Computed values

According to r2SCAN+rVV10, monoclinic KMnO4 in P2_1/c, no. 14 has a calculated density of 2.76 g/cm³, a decomposition energy (negative if stable) of 59 meV per atom and a cohesive energy of 4.20 eV/atom. Experiment gives KMnO4 (Pnma) a cohesive energy of 2203.8 kJ/mol (298 K). Experiment gives KMnO4 (orthorhombic, Pnma) a density of 2.7 g/cm³ (298 K). At the r2SCAN+U level, orthorhombic Sr4Mn3O10 in Cmce, no. 64 shows a calculated density of 5.24 g/cm³ and a decomposition energy (negative if stable) of 4 meV per atom. At the LAK level, tetragonal Li2CaP2 in I4/mmm, no. 139 shows a calculated density of 2.23 g/cm³. At the r2SCAN+rVV10 level, triclinic Ag2HgGeSe4 in P1, no. 1 shows a calculated density of 6.60 g/cm³, a decomposition energy (negative if stable) of 11 meV per atom and a cohesive energy of 2.97 eV/atom. According to DFT-r2SCAN, spinel Cd2GeO4 has a calculated density of 6.85 g/cm³, a decomposition energy (negative if stable) of 67 meV per atom and a cohesive energy of 3.98 eV/atom. When Cd2GeO4 (olivine, Pnma) is measured, the density is 6.4 g/cm³ (direct density measurement). According to DFT-r2SCAN, usovite (Ba2CaMgAl2F14) has a calculated density of 4.26 g/cm³, a decomposition energy (negative if stable) of -9 meV per atom and a cohesive energy of 5.44 eV/atom. Measurements on Ba2CaMgAl2F14 (C2/c) find a density of 4.26 g/cm³ (usovite, calculated from X-ray cell). According to DFT-r2SCAN, alpha-CdP2 has a calculated density of 4.13 g/cm³, a decomposition energy (negative if stable) of -45 meV per atom and a cohesive energy of 2.82 eV/atom. In the lab, it shows a density of 4.18 g/cm³ (α, single crystal, X-ray). At the DFT-r2SCAN level, orthorhombic CsY2CuSe4 in Cmcm, no. 63 shows a calculated density of 5.23 g/cm³, a decomposition energy (negative if stable) of 4 meV per atom and a cohesive energy of 4.61 eV/atom. According to DFT-r2SCAN, chalcopyrite MgSiAs2 in I-42d, no. 122 has a calculated density of 3.59 g/cm³, a decomposition energy (negative if stable) of -21 meV per atom and a cohesive energy of 3.45 eV/atom. At the DFT-r2SCAN level, tetragonal CaYAlO4 in I4mm, no. 107 shows a calculated density of 4.67 g/cm³, a decomposition energy (negative if stable) of 16 meV per atom and a cohesive energy of 6.52 eV/atom. At the r2SCAN+rVV10 level, CrCl2F in Immm shows a calculated density of 3.15 g/cm³, a decomposition energy (negative if stable) of 20 meV per atom and a cohesive energy of 3.90 eV/atom. At the r2SCAN+U level, BaMgCrF7 in P21/c shows a calculated density of 4.46 g/cm³ and a decomposition energy (negative if stable) of 8 meV per atom. According to r2SCAN+D4, trigonal IrVI6 in P-31m, no. 162 has a calculated density of 5.90 g/cm³ and a decomposition energy (negative if stable) of 30 meV per atom. According to DFT-r2SCAN, NaSrAs in P-62m has a calculated density of 3.80 g/cm³, a decomposition energy (negative if stable) of -74 meV per atom and a cohesive energy of 2.98 eV/atom. At the r2SCAN+rVV10 level, orthorhombic (ClOF2)(PF6) in Pna2_1, no. 33 shows a calculated density of 2.83 g/cm³, a decomposition energy (negative if stable) of -29 meV per atom and a cohesive energy of 3.20 eV/atom. According to DFT-r2SCAN, cubic CuNi2O4 in Fd-3m, no. 227 has a calculated density of 6.09 g/cm³, a decomposition energy (negative if stable) of -15 meV per atom, a cohesive energy of 4.51 eV/atom and a total DOS at the Fermi energy of 0.62 per eV per atom.